At the DD-RSH-CAM level, a Mg substitutional on Be in wurtzite beryllia shows a charge-state transition level (0/−2) referenced to the VBM of 10.77 eV and a charge-state transition level (0/−2) under the CBM of 0.94 eV.